Simulation summary

[HSE06 on r2SCAN geometries] amorphous InGaZnO4 of low density (4.75 g/cm³), In atom (bonded to 5 O; to 6 O without the defect; 2.61 Å from the defect) at an O vacancy holding one H (charge -1; as H on metal; the missing O was bonded to 2 In, 1 Ga and 1 Zn; nearest metals Zn at 2.1 Å, Ga at 2.2 Å, In at 2.6 Å, Ga at 3.2 Å and In at 3.2 Å) (remark: such values missed their lab check, which had only other elements; a learned potential made the glass; it may ionize in a larger cell; metals trap two of the electrons, and in HSE06 such forms are almost never as stable as charge +1; includes a lasting rearrangement of the glass): ¹¹⁵In nuclear quadrupole coupling constant (C_Q) = -364 MHz
[rev-vdW-DF2] elementary step AlH3F* + TaF4* → TaHF4* + AlH2F* on Al-terminated Al3Ta(110) (remark: this method missed its lab check; the saddle is mainly another motion than the bond's breaking): activation energy relative to the separately adsorbed reactants = 0.32 eV